Computed values

W₂ZrC₃ (P-3m1, trigonal) was studied in GGA-PBE, where its D_calc equals 12.28 g/cm³, its average nearest-neighbour interatomic distance equals 2.209 Å, its unit-cell parameter a equals 3.155 Å, its lattice constant c equals 7.766 Å and its average of the 6 shortest interatomic distances from the W site equals 2.199 Å. Au₂Ta₂P₃Cl₃ (Amm2, orthorhombic) was studied in GGA-PBE, where its D_calc equals 8.095 g/cm³, its average nearest-neighbour interatomic distance equals 2.488 Å, its unit-cell parameter a equals 9.180 Å, its lattice parameter b equals 3.209 Å and its lattice constant c equals 13.30 Å. Within DFT-LDA, RuTaO₄ (Cmmm, orthorhombic) is found to have a D_calc of 8.816 g/cm³, an average nearest-neighbour interatomic distance of 1.986 Å, a unit-cell parameter a of 6.436 Å, a lattice parameter b of 6.544 Å, a lattice constant c of 3.095 Å and an average of the 6 shortest interatomic distances from the Ta site of 1.995 Å. Within GGA-PBEsol, CdN2 (Pna21) is found to have a D_calc of 6.530 g/cm³, an average nearest-neighbour interatomic distance of 1.676 Å, a unit-cell parameter a of 8.350 Å, a lattice parameter b of 4.478 Å, a lattice constant c of 3.820 Å and an average of the 2 shortest interatomic distances from the N site of 1.461 Å.